Q: What does r²SCAN-D4/SMD//B3LYP-D4 give for the oxidation of the Ge–Si bond in the SiGe cluster model Ge(OH)<sub>2</sub>F-SiH<sub>3</sub> by H<sub>2</sub>O<sub>2</sub> in aqueous solution (3 additional explicit water molecules, 1 M etchant, stepwise oxidation) (remark: this method missed its lab check; no saddle was found, so a constrained structure stands in for it)?
A: The Gibbs free energy of the first transition state (Si-O bond formation) relative to the separated reactants at 25 °C is 31.8 kJ mol⁻¹.

Task: estimate the PBE0-D3(BJ)/SMD//B3LYP-D4 result for Si-Cl cleavage in Si(SiH<sub>3</sub>)<sub>3</sub>-Cl by F⁻ (halogen-etched Si cluster model, aqueous) (4 additional explicit H₂O, etchant at 1 mol L⁻¹, associative reaction path) (remark: this method missed its lab check; no saddle was found, so a constrained structure stands in for it).
Answer: Gibbs free energy of the first transition state (Si-F bond formation) relative to the separated reactants at 25 °C 32.8 kJ mol⁻¹ and G(TS2) − G(separated reactants) for the Si–Cl bond-breaking step at 25 °C 26.1 kJ mol⁻¹

Q: What does ωB97M-V/SMD//B3LYP-D4 give for the oxidative attack of H<sub>2</sub>O<sub>2</sub> on the Si–Si bond of SiH(SiH<sub>3</sub>)F–SiH<sub>3</sub> (a cluster representing silicon) in water (3 additional explicit water molecules, 1 M etchant, stepwise oxidation) (remark: this method missed its lab check; in ωB97M-V/SMD it lies below a neighboring minimum, so is no barrier from that side)?
A: The ΔG‡(TS1) vs. separated reactants (Si–O formation + H transfer, 25 °C) is 38.3 kJ mol⁻¹.

Task: estimate the DLPNO-CCSD(T)/CBS//B3LYP-D4 plus ωB97M-V/SMD solvation result for Ge-Cl cleavage by OH⁻(aq) in Ge(OH)<sub>3</sub>-Cl (3 additional explicit H₂O, etchant at 1 mol L⁻¹, associative reaction path) (remark: this method missed its lab check; in ωB97M-V/SMD it lies below a neighboring minimum, so is no barrier from that side).
Answer: Gibbs free energy of the first transition state (Ge-O bond formation) relative to the separated reactants at 25 °C 5.8 kJ mol⁻¹, Gibbs energy ΔG of transition state 2 (transfer of hydrogen) relative to the infinitely separated reactants at 25 °C 21.4 kJ mol⁻¹ and G(TS3) − G(separated reactants) at 25 °C for Ge–Cl bond breaking with 2 H transfers 21.1 kJ mol⁻¹

Q: What does LC-ωPBE-D3(BJ)/SMD//B3LYP-D4 give for OH⁻-mediated Si–Ge bond scission in the SiGe model cluster SiHF<sub>2</sub>-GeH<sub>3</sub> in water (3 additional explicit H₂O, etchant at 1 mol L⁻¹, associative reaction path) (remark: this method missed its lab check; no saddle was found, so a constrained structure stands in for it)?
A: The ΔG‡(TS1) vs. separated reactants (Si–O formation + H transfer, 25 °C) is 41.8 kJ mol⁻¹.

Task: estimate the ωB97M-V/SMD//B3LYP-D4 result for HF<sub>2</sub>⁻-induced splitting of the B–O bond in the borosilicate glass model BF<sub>2</sub>-OSi(OH)<sub>3</sub> under aqueous conditions (3 additional explicit H₂O, etchant at 1 mol L⁻¹, associative reaction path) (remark: this method missed its lab check; no saddle was found, so a constrained structure stands in for it).
Answer: ΔG‡(TS1) vs. separated reactants (B–F formation + H transfer, 25 °C) 6.2 kJ mol⁻¹ and relative Gibbs energy of TS2 at 25 °C (B-O cleavage and 2 H transfers, separated reactants set to zero) 42.1 kJ mol⁻¹

Task: estimate the r²SCAN-D4/SMD//B3LYP-D4 result for the aqueous cleavage of the Ge-O bond of GeH2(GeH3)-OH (a cluster model of germanium) by HF with H3O⁺ (associative mechanism, 3 additional explicit waters, preformed etchant complex at 1 mol/L) (remark: this method missed its lab check; in ωB97M-V/SMD it lies below a neighboring minimum, so is no barrier from that side).
Answer: ΔG‡(TS1) vs. separated reactants (Ge–F formation + H transfer, 25 °C) 15.7 kJ mol⁻¹

Task: estimate the LC-ωPBE-D3(BJ)/SMD//B3LYP-D4 result for the aqueous cleavage of the B-O bond of [B(OH)F2-OSiH3]⁻ (a cluster model of borosilicate glass) by F⁻ (3 more waters included explicitly, 1 mol dm⁻³ etchant, proceeds dissociatively) (remark: this method missed its lab check; no saddle was found, so a constrained structure stands in for it; in ωB97M-V/SMD it lies below a neighboring minimum, so is no barrier from that side; continuum solvation is poor at so high a charge).
Answer: Gibbs energy of the first transition state relative to the separated reactants (B-O breaks, 25 °C) 134.2 kJ/mol and free energy of the second transition state (formation of the B–F bond) relative to the isolated reactants at 25 °C 132.1 kJ mol⁻¹

Q: What does LC-ωPBE-D3(BJ)/SMD//B3LYP-D4 give for the aqueous cleavage of the Si-O bond of Si(CH3)-O at a corner of the cage Si4O6, whose other corners bear H (a cluster model of a low-k organosilicate) by H3PO4 (3 additional explicit H₂O, etchant at 1 mol L⁻¹, associative reaction path) (remark: this method missed its lab check; in ωB97M-V/SMD it lies below a neighboring minimum, so is no barrier from that side)?
A: The ΔG‡(TS1) vs. separated reactants (Si–O formation + H transfer, 25 °C) is 57.2 kJ mol⁻¹.

Task: estimate the ωB97M-V/SMD//B3LYP-D4 result for the aqueous SiF<sub>3</sub>-CH(SiH<sub>3</sub>)<sub>2</sub> + OH⁻ reaction (Si-C bond broken, SiC or SiCO cluster model) (3 additional explicit H₂O, etchant at 1 mol L⁻¹, associative reaction path) (remark: this method missed its lab check; no saddle was found, so a constrained structure stands in for it).
Answer: Gibbs free energy of the first transition state (Si-O bond formation) relative to the separated reactants at 25 °C 37.2 kJ mol⁻¹

Task: estimate the ωB97M-V/SMD//B3LYP-D4 result for the Ge wet-etch step modeled by Ge-Ge cleavage of the GeH<sub>2</sub>F-GeH<sub>3</sub> cluster with HF in water (3 additional explicit H₂O, etchant at 1 mol L⁻¹, associative reaction path) (remark: this method missed its lab check; in ωB97M-V/SMD it lies below a neighboring minimum, so is no barrier from that side).
Answer: first transition-state Gibbs energy referenced to infinitely separated reactants (germanium–fluorine bond formation and 2 hydrogen transfers, 25 °C) 42.4 kJ mol⁻¹

Task: estimate the r²SCAN-D4/SMD//B3LYP-D4 result for the aqueous cleavage of the Sb-O bond of Sb(OH)2-OSb(OH)2 (a cluster model of the native oxide of a III-V compound of Sb) by HF with H3O⁺ (3 further explicit waters, etchant at 1 mol/L, its parts already together, associative path) (remark: this method missed its lab check; no saddle was found, so a constrained structure stands in for it).
Answer: ΔG‡(TS1) vs. separated reactants (Sb–F formation + H transfer, 25 °C) 23.6 kJ mol⁻¹ and Gibbs free energy change from the isolated reactants to transition state 3 (antimony–oxygen bond scission) at 25 °C -7.6 kJ mol⁻¹

Q: What does r²SCAN-D4/SMD//B3LYP-D4 give for the aqueous cleavage of the In-O bond of In(OH)2(H2O)-OSn(OH)3 (a cluster model of an oxide of In, Ga, Zn or Sn, such as IGZO or ITO) by H3PO4 (3 further explicit waters, etchant at 1 mol/L, a path on which the metal first binds the new group) (remark: this method missed its lab check; in ωB97M-V/SMD it lies below a neighboring minimum, so is no barrier from that side; includes the metal's uptake of water; the metal may hold too few waters; forms with a further bridge, which can be much lower, were left out)?
A: The Gibbs free energy of the first transition state (In-O bond formation) relative to the separated reactants at 25 °C is -96.1 kJ mol⁻¹.

Task: estimate the ωB97M-V/SMD//B3LYP-D4 result for Ge-Si bond breaking by HF(aq) in SiGe modeled as a Ge(OH)<sub>3</sub>-SiH<sub>3</sub> cluster (3 additional explicit H₂O, etchant at 1 mol L⁻¹, associative reaction path) (remark: this method missed its lab check; in ωB97M-V/SMD it lies below a neighboring minimum, so is no barrier from that side).
Answer: first transition-state Gibbs energy referenced to infinitely separated reactants (germanium–fluorine bond formation and 2 hydrogen transfers, 25 °C) 43.3 kJ mol⁻¹, G(TS2) − G(separated reactants) for the Ge–Si bond-breaking step at 25 °C 167.7 kJ mol⁻¹ and free energy at 25 °C of the third activated complex (2 hydrogen transfers) with the separated reactants taken as zero 168.2 kJ mol⁻¹

Task: estimate the ωB97M-V/SMD//B3LYP-D4 result for the aqueous cleavage of the Si-O bond of Si(OH)2-O in the ring Si(OH)2O(Si(OH)2O)2 (a cluster model of strained SiO2) by water (associative mechanism, in pure water, 3 extra water molecules treated explicitly) (remark: this method missed its lab check; in ωB97M-V/SMD it lies below a neighboring minimum, so is no barrier from that side).
Answer: first transition-state Gibbs energy referenced to infinitely separated reactants (silicon–oxygen bond formation and 2 hydrogen transfers, 25 °C) 72.5 kJ mol⁻¹

Task: estimate the DLPNO-CCSD(T)/CBS//B3LYP-D4 plus ωB97M-V/SMD solvation result for the Si(SiH<sub>3</sub>)F<sub>2</sub>-SiH<sub>3</sub> + HO<sub>2</sub>⁻ reaction in water (Si–Si bond oxidation, silicon cluster model) (3 additional explicit water molecules, 1 M etchant, stepwise oxidation) (remark: this method missed its lab check; no saddle was found, so a constrained structure stands in for it).
Answer: Gibbs free energy of the first transition state (Si-O bond formation) relative to the separated reactants at 25 °C 25.2 kJ mol⁻¹